{"formula": "hexagonal SrPaN2", "sg": "P63/mmc", "xc": "PBEsol", "mean atomic volume [Å3/atom]": 16.4}
{"formula": "orthorhombic RbTlI6", "sg": "Pmn21", "xc": "r2SCANh", "mean atomic volume [Å3/atom]": 43.8}